{"formula": "(10-10)-oriented trigonal Ru2IrO6 surface", "sg": "P-3m1, no. 164", "case": "slab thickness = 11.9 Å", "xc": "r2SCAN meta-GGA", "mean NN distance [angstrom]": 2.015, "slab thickness between the outermost nuclei [angstrom]": 11.21, "shortest nearest-neighbor distance [angstrom]": 1.802}
{"formula": "Mg3Au2In", "sg": "Pmc21", "case": "(110) surface, 7.9 Å film", "xc": "r2SCAN meta-GGA", "mean NN distance [angstrom]": 2.702, "slab thickness between the outermost nuclei [angstrom]": 6.353, "shortest nearest-neighbor distance [angstrom]": 2.607}
{"formula": "(110)-oriented cubic Y2AuZn surface", "sg": "Fm-3m, no. 225", "case": "slab thickness = 10.0 Å", "xc": "r2SCAN meta-GGA", "mean NN distance [angstrom]": 2.949, "slab thickness between the outermost nuclei [angstrom]": 7.706, "shortest nearest-neighbor distance [angstrom]": 2.904}
{"formula": "(001)-oriented tetragonal Ta2Mo3 surface", "sg": "P4/mmm, no. 123", "case": "slab thickness = 8.0 Å", "xc": "r2SCAN meta-GGA", "mean NN distance [angstrom]": 2.707, "slab thickness between the outermost nuclei [angstrom]": 6.160, "shortest nearest-neighbor distance [angstrom]": 2.686}
{"formula": "(100)-oriented orthorhombic Ca2Cu3O5 surface", "sg": "Cmmm, no. 65", "case": "slab thickness = 5.8 Å", "xc": "r2SCAN meta-GGA", "mean NN distance [angstrom]": 1.979, "slab thickness between the outermost nuclei [angstrom]": 3.910, "shortest nearest-neighbor distance [angstrom]": 1.855}
{"formula": "(100)-oriented orthorhombic SrZnGa surface", "sg": "Imm2, no. 44", "case": "slab thickness = 9.2 Å", "xc": "r2SCAN meta-GGA", "mean NN distance [angstrom]": 2.854, "slab thickness between the outermost nuclei [angstrom]": 7.344, "shortest nearest-neighbor distance [angstrom]": 2.610}
{"formula": "(100)-oriented tetragonal La3Si2C2 surface", "sg": "I4/mmm, no. 139", "case": "slab thickness = 9.5 Å", "xc": "r2SCAN meta-GGA", "mean NN distance [angstrom]": 2.205, "slab thickness between the outermost nuclei [angstrom]": 7.667, "shortest nearest-neighbor distance [angstrom]": 1.730}
{"formula": "(100)-oriented monoclinic Pt2Pd2Ni5 surface", "sg": "C2/m, no. 12", "case": "slab thickness = 20.8 Å", "xc": "DFT (PBEsol)", "mean NN distance [angstrom]": 2.481, "slab thickness between the outermost nuclei [angstrom]": 19.74, "shortest nearest-neighbor distance [angstrom]": 2.346}
{"formula": "(100)-oriented tetragonal Hf4NbC5 surface", "sg": "I4/m, no. 87", "case": "slab thickness = 7.2 Å", "xc": "r2SCAN meta-GGA", "mean NN distance [angstrom]": 2.167, "slab thickness between the outermost nuclei [angstrom]": 6.558, "shortest nearest-neighbor distance [angstrom]": 2.066}
{"formula": "K3Na2I5", "sg": "Immm", "case": "(010) surface, 13.7 Å film", "xc": "HSE06 hybrid DFT", "mean NN distance [angstrom]": 3.360, "slab thickness between the outermost nuclei [angstrom]": 10.88, "shortest nearest-neighbor distance [angstrom]": 3.195}
{"formula": "(11-20)-oriented rhombohedral InNiO3 surface", "sg": "R3c, no. 161", "case": "slab thickness = 7.8 Å", "xc": "r2SCAN meta-GGA", "mean NN distance [angstrom]": 1.921, "slab thickness between the outermost nuclei [angstrom]": 6.818, "shortest nearest-neighbor distance [angstrom]": 1.837}
{"formula": "(11-20)-oriented hexagonal MoRu2Co surface", "sg": "P-6m2, no. 187", "case": "slab thickness = 8.1 Å", "xc": "r2SCAN meta-GGA", "mean NN distance [angstrom]": 2.496, "slab thickness between the outermost nuclei [angstrom]": 6.771, "shortest nearest-neighbor distance [angstrom]": 2.345}
{"formula": "(110)-oriented tetragonal Hf2AgCu surface", "sg": "P4mm, no. 99", "case": "slab thickness = 7.0 Å", "xc": "r2SCAN meta-GGA", "mean NN distance [angstrom]": 2.737, "slab thickness between the outermost nuclei [angstrom]": 4.831, "shortest nearest-neighbor distance [angstrom]": 2.627}
{"formula": "GaS2", "sg": "P-1", "case": "sheet, 2 layers", "xc": "HSE06+D3", "mean NN distance [angstrom]": 2.206, "thickness t measured between outermost atomic centres [angstrom]": 7.955, "average spacing between neighboring layers [angstrom]": 5.219}
{"formula": "(110)-oriented orthorhombic Mg4La2AuAg surface", "sg": "Amm2, no. 38", "case": "slab thickness = 4.0 Å", "xc": "r2SCAN meta-GGA", "mean NN distance [angstrom]": 2.829, "slab thickness between the outermost nuclei [angstrom]": 3.605, "shortest nearest-neighbor distance [angstrom]": 2.691}
{"formula": "(11-20)-oriented hexagonal V4GaGeC2 surface", "sg": "P-6m2, no. 187", "case": "slab thickness = 7.3 Å", "xc": "r2SCAN meta-GGA", "mean NN distance [angstrom]": 2.121, "slab thickness between the outermost nuclei [angstrom]": 6.370, "shortest nearest-neighbor distance [angstrom]": 1.903}